Computed values

Q: What does ωB97X-D3(BJ) give for gaseous Hf(NMe2)3(O2CH)⁻ (doublet, anion of: tris(dimethylamido)(formato)hafnium) (remark: the ion is at best metastable)?
A: The Hirshfeld charge on Hf is 0.74 e, the minimum q_Hirshfeld among the NMe₂ ligands is -0.34 e, the most positive Hirshfeld fragment charge of a dimethylamido (NMe2) ligand is -0.29 e, the total Hirshfeld charge on the formato ligand is -0.80 e, the unpaired spin population on hafnium from Hirshfeld analysis is 0.07 and the lowest Hirshfeld spin population of any NMe2 ligand is 0.00.